DFT results

Q: What does r2SCAN with HSE06 band edges give for interstitial Mn in hexagonal La2O3 [P-3m1] (in the growth that favours it most, with chemical potentials relative to the elements of 0 eV for Mn) (remark: a lower state may be missing; not checked against measurements)?
A: The formation energy with Fermi level at valence band top (charge +3) is -5.70 eV, the formation energy with Fermi level at valence band top (charge +2) is -3.55 eV, the formation energy with Fermi level at valence band top (charge +1) is 0.25 eV, the formation energy with Fermi level at valence band top (charge 0) is 4.67 eV, the formation energy with Fermi level at valence band top (charge -1) is 8.80 eV and the formation energy with Fermi level at valence band top (charge -2) is 13.51 eV.